Computed values

DFT (PBE) run on IrPt3Si4 (Pm, monoclinic), (001)-plane biaxial strain: -1.5% finished: maximum first-shell Ir–neighbour separation r_max = 2.972 Å, strain along the (001) plane normal = 1.375 %
DFT (PBEsol) run on Ti4W3IrSi8 (Pm), at 4 GPa finished: maximum first-shell Ir–neighbour separation r_max = 2.574 Å, ΔV/V = -1.991 %
DFT (PBE) run on FeIrNi2 (Pmm2, orthorhombic), at p = 3 GPa finished: maximum first-shell Ir–neighbour separation r_max = 2.656 Å, ΔV/V = -1.310 %
DFT (PBEsol) run on IrCoSi2 (P21, monoclinic), uniaxial strain ∥ [001]: -1.2% finished: maximum first-shell Ir–neighbour separation r_max = 2.881 Å, ⟨ε⊥⟩ = 0.453 %
DFT (PBEsol) run on PtIrGe2 (Pmc21, orthorhombic), (001)-plane biaxial strain: -0.8% finished: maximum first-shell Ir–neighbour separation r_max = 3.019 Å, strain along the (001) plane normal = 0.651 %
DFT (PBEsol) run on Na4RuIrO6 (C2, monoclinic), uniaxial strain ∥ [100]: +0.5% finished: maximum first-shell Ir–neighbour separation r_max = 2.056 Å, ⟨ε⊥⟩ = -0.142 %
DFT (PBEsol) run on IrCuF8 (Imm2, orthorhombic), uniaxial strain ∥ [100]: -0.75% finished: maximum first-shell Ir–neighbour separation r_max = 1.928 Å, ⟨ε⊥⟩ = 0.204 %
r2SCAN meta-GGA run on IrPdSi2 (Pmn21, orthorhombic), (001)-plane biaxial strain: +1.5% finished: maximum first-shell Ir–neighbour separation r_max = 2.975 Å, strain along the (001) plane normal = -1.255 %
r2SCAN meta-GGA run on Ti2IrPdSi4 (Pm, monoclinic), uniaxial strain ∥ [010]: +1.5% finished: maximum first-shell Ir–neighbour separation r_max = 2.645 Å, ⟨ε⊥⟩ = -0.701 %
DFT (PBEsol) run on RhIrO4 (Cmmm, orthorhombic), at p = 8 GPa finished: maximum first-shell Ir–neighbour separation r_max = 1.958 Å, ΔV/V = -2.708 %
r2SCAN meta-GGA run on TiIrSi2 (P21/m, monoclinic), (001)-plane biaxial strain: -1% finished: maximum first-shell Ir–neighbour separation r_max = 2.572 Å, strain along the (001) plane normal = 1.286 %
DFT (PBE) run on IrPt2 (Immm), +3% biaxial strain in the (001) plane finished: maximum first-shell Ir–neighbour separation r_max = 2.883 Å, strain along the (001) plane normal = -2.258 %